Simulation summary

When the (001) facet of Ti2VCN2 in I4/mmm (12.7 Å film) is calculated with LDA, the WF is 3.5 eV. We ran HSE06 on the (101) surface of W5Mo4 in I4/mmm (11.9 Å film) and found that its WF is 3.9 eV. When the (11-20) facet of CaYCu2Ge2 in P-3m1 (6.3 Å film) is calculated with PBEsol, the WF is 4.1 eV. We ran HSE06 on the (110) facet of Ni2CuSb in Fm-3m (4.2 Å film) and found that its WF is 4.5 eV. We ran r²SCAN on the (10-10) facet of AuCoS2 in R-3m (5.7 Å film) and found that its WF is 5.2 eV. We ran HSE06 on a film, in (111) orientation, of TiRh3 (about 13 Å thick, with Zn for the outermost Rh) and found that its WF is 4.7 eV. We ran r²SCAN+SOC on the (100) facet of TaRuCu2 in I4/mmm (5.4 Å film) and found that its WF is 4.6 eV. When the (11-20) facet of Ba2AuCu in R3m (4.5 Å film) is calculated with r²SCAN, the WF is 2.7 eV. When the (11-20) facet of Sc2InS in R-3m (7.1 Å film) is calculated with LDA, the WF is 3.4 eV. We ran LDA on the (100) facet of MoGeSi in P4/nmm (5.1 Å film) and found that its WF is 4.8 eV. When the (10-10) facet of HfMo2N3 in P6322 (4.3 Å film) is calculated with HISS, the WF is 3.2 eV. When a (110) film of Ti4RhAg (about 8 Å thick) is calculated with HSE06 (remark: doubtful: the cells may be in different spin or electronic states, so their differences needn't come from the stated change), the WF is 4.0 eV. We ran SOGGA on the (101) facet of Ti5Rh4Pd in P4/mmm (11.5 Å film) and found that its WF is 3.9 eV. We ran r²SCAN on the (110) surface of RuCo2Al in Fm-3m (6.1 Å film) (remark: doubtful) and found that its WF is 4.8 eV. We ran r²SCAN on the (101) surface of MgTiAu4 in P4/mmm (12.7 Å film) and found that its WF is 4.6 eV. When the (110) surface of TiAg2Al in P4/mmm (4.2 Å film) is calculated with r²SCAN+rVV10, the WF is 4.3 eV. When the (100) surface of SrAgAl2Si in Imm2 (4.2 Å film) is calculated with r²SCAN, the WF is 3.4 eV. We ran r²SCAN on a film, in (110) orientation, of TiV5 (about 14 Å thick ({211} on the underlying cubic axes)) and found that its WF is 3.9 eV. When the (110) surface of Ba2ZnIn in Fm-3m (5.8 Å film) is calculated with PBEsol, the WF is 2.5 eV. We ran PBEsol on the (100) facet of ReGa3 in P42/mnm (9.7 Å film) and found that its WF is 4.4 eV. We ran vdW-DF on the (11-20) facet of TiTaW in P3m1 (11.3 Å film) and found that its WF is 4.2 eV. When the (001) facet of CuPtSb in Cmce (12.9 Å film) is calculated with HISS, the WF is 4.9 eV. When the (101) facet of RhCu in I41/amd (9.9 Å film) is calculated with PBEsol, the WF is 5.0 eV. When the (100) facet of BaAl2Sn2 in P4/nmm (5.1 Å film) is calculated with TASK, the WF is 3.6 eV. When the (001) facet of HfGe in Fm-3m (21.5 Å film) is calculated with PBEsol, the WF is 4.4 eV. We ran LDA on the (11-20) facet of RuIrPd in P3m1 (6.8 Å film) and found that its WF is 4.8 eV. When a film, in (110) orientation, of MnAl4 (about 9 Å thick ({210} on the underlying cubic axes), with Ga for the outermost Al) is calculated with PBEsol, the WF is 4.4 eV. We ran HSE06 on the (001) facet of Sn3Se4 in C2/m (18.6 Å film) and found that its WF is 5.1 eV. We ran r²SCAN on the (110) facet of YMnAu4 in P4/mmm (7.5 Å film) and found that its WF is 4.1 eV. We ran mBEEF on the (001) surface of Ti2NbPd8 in C2/m (12.0 Å film) and found that its WF is 4.1 eV. When the (100) facet of Rh2Pd13 in P-1 (9.0 Å film) is calculated with r²SCAN, the WF is 4.8 eV. We ran r²SCAN on the (110) facet of MgY2Ag in P4/mmm (10.4 Å film) and found that its WF is 3.6 eV.